transition-state theory on r2SCAN+rVV10 gives the reaction Si-N + H2S → Si-SH + H-N of one molecule with one Si-N bond in hydrogenated amorphous silicon carbon nitride (SiCN:H) with 39 at.% H (model composition Si₃₆N₂₂C₂₈H₅₄) (at one 1.73 Å bond picked as typical, with the attacked Si bonded to 2 N and 2 C, and the leaving N to 1 H and 2 Si at angles of 121° and 123° to the bond) (remark: not checked against measurements; the glass is a bond-switching model; may be several orders of magnitude too high; the attacked bond doesn't fully break; no tunnelling or back reaction) a log10 of the rate constant in s⁻¹ (once the molecule is beside the bond, 25 °C) of -19.1 and a log10 of the rate per bond in s⁻¹ (in equilibrium with the gas at 1 bar, 25 °C) of -22.7.
PBEsol ΔSCF on r2SCAN+rVV10 geometries predicts that a C atom (in CH3; bonded to 3 H, and to 3 Mo of the surface) of reacted AlMe2(OiPr) (split into C4H10AlO (on Mo) and CH3 (on Mo)) on bare Mo(110) (coverage 0.89 per nm²) (remark: its lab check passed, but had no case like this; other products may be lower) has a core-level C 1s binding energy (from the Fermi level, calibrated to one measured line) of 284.37 eV.
LAK on r2SCAN geometries predicts that an O atom (bonded to 1 In and 3 Ga at 1.87 to 2.34 Å) in amorphous indium gallium zinc oxide with an atomic ratio of In:Ga:Zn = 1:4:1 (defect-free, quenched sample 1) (remark: such values missed their lab check; a learned potential made the glass) has a quadrupole coupling C_Q of ¹⁷O of 3.43 MHz.
r2SCAN+rVV10//rev-vdW-DF2 gives CH3N(CH3)CHCH2 adsorbed on Ni/Si-terminated NiSi(010) (axes b < a < c) (remark: the same calculation in rev-vdW-DF2 missed its lab check on binding energies) a harmonic free energy of adsorption at 10 Pa (200 °C) of -0.95 eV, a harmonic free energy of adsorption at 10 Pa (300 °C) of -0.64 eV and a harmonic free energy of adsorption at 10 Pa (400 °C) of -0.33 eV.
r2SCAN+rVV10 predicts that hydroxylated α-Al₂O₃(0001) (15.3 nm⁻² bridging OH) with 10.2 nm⁻² of the OH exchanged for Br (1.37 nm² cell) (remark: a rebuilt layer, which a real surface needn't reach) has a shift of the vacuum level from the unmodified surface (against the potential deep in the slab) of 4.10 eV.
RPBE//rev-vdW-DF2 gives the reaction Ru(hfac)* + O* → Ru* + CF3C(O)2CHC(CF3)O* on Ru(0001) (hfac: hexafluoroacetylacetonate) (remark: the saddle is only one stage's, and another may be higher; a lower path, on which other bonds change too, may exist; the barrier may be far too high, as the path may not begin at the reactant's lowest pose; DFT didn't follow the whole path) an activation barrier from the separately adsorbed reactants of 1.68 eV.
r2SCAN ΔSCF on r2SCAN+rVV10 geometries predicts that a Cl atom (bonded to In, and to In of the surface) of intact adsorbed InCl3 on bare amorphous InGaZnO4 (coverage 0.86 per nm²) (remark: not checked against measurements; one small patch, and a learned potential made the glass) has a core-level Cl 2p3/2 binding-energy shift (relative to Cl bonded to In in gaseous InCl3) of -1.31 eV, an initial-state part of the Cl 2p3/2 shift (relative to Cl bonded to In in gaseous InCl3) of 0.03 eV and a final-state (screening) part of the Cl 2p3/2 shift (relative to Cl bonded to In in gaseous InCl3) of -1.34 eV.
r2SCAN+rVV10//rev-vdW-DF2 gives Al(C₂H₅)₂* → Al(C₂H₅)* + C₂H₅* on Al/Ni-terminated NiAl(110) (remark: the same calculation in rev-vdW-DF2 missed its lab check; the saddle has no imaginary mode on a rigid slab) an activation barrier from the adsorbed reactant of 0.35 eV.